First-principles data

Q: What does PET-OMat-S (machine-learned potential) give for CoPtB2 [I-4m2]?
A: The lowest optical phonon at the zone centre (negative if imaginary) is 45.04 cm⁻¹.

Q: What does PET-OMAD-S (machine-learned potential) give for Al5B2As7 [R3m]?
A: The lowest optical phonon at the zone centre (negative if imaginary) is 37.99 cm⁻¹.

Task: estimate the PET-OMat-S (machine-learned potential) result for ZrGe4SiN8 [C2/m].
Answer: lowest optical phonon at the zone centre (negative if imaginary) 69.06 cm⁻¹

Task: estimate the PBEsol result for SiO2 [C2/c].
Answer: lowest optical phonon at the zone centre (negative if imaginary) 62.74 cm⁻¹, mean electronic relative permittivity 2.231 and long-wavelength refractive index (mean over directions) 1.494
Experiment gives SiO2 (quartz) a refractive index of 1.544 (at 589 nm, uniaxial crystal). Experiment gives SiO2 (α-quartz, P3121) an electronic permittivity of 2.4.

Task: estimate the PBE result for SnHgSiO [R3m].
Answer: lowest optical phonon at the zone centre (negative if imaginary) -47.49 cm⁻¹

Task: estimate the PBEsol result for TiO2 [P42/nmc] (on the lattice of HfO2).
Answer: lowest optical phonon at the zone centre (negative if imaginary) -123.8 cm⁻¹, mean electronic relative permittivity 8.714, long-wavelength refractive index (mean over directions) 2.952 and birefringence (extraordinary less ordinary index) -0.582
In the lab, unstrained TiO2 (anatase, I41/amd) shows a refractive index of 2.55 (in air). In the lab, unstrained TiO2 (rutile, P42/mnm) shows an electronic permittivity of 7 (single crystal, direction not clearly stated) and a size of the birefringence of 0.287 (at 589 nm).

Q: What does revPBE give for AuHf2 [I4/mmm]?
A: The lowest optical phonon at the zone centre (negative if imaginary) is 87.49 cm⁻¹.

Q: What does PBEsol give for TaLi3Se2Te2 [Cmm2]?
A: The lowest optical phonon at the zone centre (negative if imaginary) is 35.78 cm⁻¹.

Task: estimate the r2SCAN result for HgPbSeTe [R3m].
Answer: lowest optical phonon at the zone centre (negative if imaginary) 32.55 cm⁻¹

Q: What does PBEsol give for ordered Sn0.5Si0.5O2 [Cmmm] (+1.6% equibiaxial strain in (001))?
A: The lowest optical phonon at the zone centre (negative if imaginary) is 145.4 cm⁻¹.

Q: What does PBE give for an isolated sheet of ordered GaTe0.5Se0.5?
A: The lowest optical phonon at the zone centre (negative if imaginary) is 50.04 cm⁻¹.

Task: estimate the PET-OMat-S (machine-learned potential) result for Sr2CuS3 [P-6].
Answer: lowest optical phonon at the zone centre (negative if imaginary) -38.84 cm⁻¹

Q: What does SevenNet-l3i5 (machine-learned potential) give for Na3In2F5 [I4/mmm]?
A: The lowest optical phonon at the zone centre (negative if imaginary) is -77.33 cm⁻¹.

Q: What does PBE+D3(BJ) give for BiAsSeTe2 [R3m] (at the lattice parameters of BiSbSeTe2)?
A: The lowest optical phonon at the zone centre (negative if imaginary) is 38.24 cm⁻¹.

Task: estimate the PBE result for GeBi2S2Te2 [I-4m2].
Answer: lowest optical phonon at the zone centre (negative if imaginary) -157.2 cm⁻¹

Q: What does PET-OMAD-S+D3(BJ) (machine-learned potential) give for ordered Sc0.75Al0.25N [P4/mmm] (uniaxial strain ∥ [110]: -2.4%)?
A: The lowest optical phonon at the zone centre (negative if imaginary) is 110.8 cm⁻¹.

Q: What does SevenNet-0 (machine-learned potential) give for α-Li3N?
A: The lowest optical phonon at the zone centre (negative if imaginary) is -133.6 cm⁻¹.

Task: estimate the PBE result for wurtzite MgO (at the lattice parameters of ZnO).
Answer: lowest optical phonon at the zone centre (negative if imaginary) 187.0 cm⁻¹

Task: estimate the PBE result for HgS2 [Pa-3].
Answer: lowest optical phonon at the zone centre (negative if imaginary) 11.58 cm⁻¹

Q: What does SevenNet-l3i5+D3(BJ) (machine-learned potential) give for CaHBr [P4/nmm] (+1% biaxial strain in the (001) plane)?
A: The lowest optical phonon at the zone centre (negative if imaginary) is 82.23 cm⁻¹.

Task: estimate the optB88-vdW result for 1T-HfSe2 [P-3m1] (+1.6% biaxial strain in the (0001) plane).
Answer: lowest optical phonon at the zone centre (negative if imaginary) 87.71 cm⁻¹

Task: estimate the SevenNet-l3i5 (machine-learned potential) result for LaGe2TaO6 [P4/mmm].
Answer: lowest optical phonon at the zone centre (negative if imaginary) -242.4 cm⁻¹

Q: What does PET-OMat-S+D3(BJ) (machine-learned potential) give for an isolated sheet of Bi2Te3?
A: The lowest optical phonon at the zone centre (negative if imaginary) is 36.28 cm⁻¹.

Q: What does PBEsol give for AlYSc2O6 [P-6m2]?
A: The lowest optical phonon at the zone centre (negative if imaginary) is -186.0 cm⁻¹.

Q: What does CHGNet 0.3.0 (machine-learned potential) give for Ruddlesden-Popper Sr2SnO4 [I4/mmm]?
A: The lowest optical phonon at the zone centre (negative if imaginary) is 48.42 cm⁻¹.

Q: What does PBEsol give for an isolated sheet of HfSSe?
A: The lowest optical phonon at the zone centre (negative if imaginary) is 107.3 cm⁻¹.

Task: estimate the SevenNet-l3i5 (machine-learned potential) result for hexagonal CdTe [P63mc].
Answer: lowest optical phonon at the zone centre (negative if imaginary) 27.27 cm⁻¹

Task: estimate the PBE+D3(BJ) result for ordered W0.5Mo0.5S2 [P-6m2] (P = 1 GPa).
Answer: lowest optical phonon at the zone centre (negative if imaginary) 36.20 cm⁻¹ and mean electronic relative permittivity 12.45

Q: What does SevenNet-l3i5 (machine-learned potential) give for ZnNaAs [P4/nmm] (+2.25% (001) biaxial strain, out-of-plane dimension fixed)?
A: The lowest optical phonon at the zone centre (negative if imaginary) is 80.18 cm⁻¹.

Q: What does PBE+D3(BJ) give for HfZrS3Se [P3m1] (+2.4% biaxial strain in the (0001) plane)?
A: The lowest optical phonon at the zone centre (negative if imaginary) is 26.79 cm⁻¹.

Q: What does PET-OMat-S (machine-learned potential) give for Mn3PtCu2Sb3 [P3m1]?
A: The lowest optical phonon at the zone centre (negative if imaginary) is 45.83 cm⁻¹.

Task: estimate the SevenNet-0 (machine-learned potential) result for Zr4Hf2CN5 [P3m1].
Answer: lowest optical phonon at the zone centre (negative if imaginary) 62.68 cm⁻¹